DFT results

At the r2SCAN level, the (1 0 0) surface of CsAg3S2 [C2/m] (21.9 Å slab) shows a surface energy of 0.4 J/m².
At the SevenNet-l3i5 (machine-learned potential) level, Sb4S3Te3 [Cm] shows an energy of formation of -0.2 eV per atom.
According to MEAM (force field), Co2Cu [P-3m1] has a bulk modulus of 193 GPa.
At the PBE level, the (0 1 0) surface of InGa5As6 [Cm] (12.4 Å slab) shows a mean distance to the nearest neighbour of 2.498 Å, a distance between the film's outermost nuclei of 11.15 Å and a shortest distance between two atoms of 2.467 Å.
At the PET-OMat-S (machine-learned potential) level, the (11-20) surface of Cs2TiCl3Br3 [R3m] (3.7 Å slab) shows a surface energy of 0.1 J/m².
At the PBEsol level, a Se substitutional on Cl in Ca3AsCl3 [Pm-3m] (sublattice concentration 1/12) shows a substitution energy of 2.4 eV.
According to SevenNet-l3i5 (machine-learned potential), Ge3SSeTe [P3m1] (remark: doubtful: it relaxed to a cell whose proportions differ from the given one's by over 8%) has a volume of 25 Å³ per atom.
At the HSEsol level, Mg3Zn4O7 [Cm] shows a calculated widest gap near the Fermi level of 3.211 eV and a calculated gap between filled and empty levels of 3.211 eV.
According to PBEsol, the (11-20) surface of MoP [P-6m2] (4.8 Å film) has a surface energy of 2.6 J/m².
At the PBE level, a neutral vacant Al site in ZnInAlO4 [R3m] (49-atom supercell, referenced to the pure elements) shows a defect formation energy of 10.5 eV.
According to PBEsol0, the (0 1 0) surface of YSc2In2N5 [Imm2] (4.6 Å slab) has a calculated smallest direct gap of 2.640 eV.
According to MEAM (force field), FeMn [P4/mmm] has a volume of 12 Å³ per atom.
According to PET-OMat-S+D3(BJ) (machine-learned potential), the (1 1 0) surface of B2 RbBr (8.6 Å slab) has a surface energy of 0.3 J/m².
According to rev-vdW-DF2, a neutral Pt-on-S antisite (site 2 of 4) in Pt4S4Se3Te [P1] (24-atom cell, from the pure elements) has a defect formation energy of 1.0 eV.
According to SevenNet-0 (machine-learned potential), Sr2TiNbO6 [Fm-3m] (remark: doubtful: the cell and its end members may not have kept one structure) has an energy of mixing from SrNbO3 and SrTiO3 in the Pm-3m structure of -6.527 meV/atom.
According to PBE, NbW [Pm] has a density of states within about 0.4 eV of the Fermi level of 0.674 states/eV per atom.